Calculated properties

(043)-oriented NaTa3N5 surface in Cmcm by DFT-r2SCAN => work function 3.16 eV
(10-12)-oriented Nb2Mn3Ni surface in P6_3/mmc by DFT-r2SCAN => work function 3.84 eV
(11-1)-oriented TiNb2C2 surface in C2/c by DFT-r2SCAN => work function 3.42 eV
(211)-oriented NiIn5 surface in Pmma, no spin by DFT-r2SCAN => work function 4.07 eV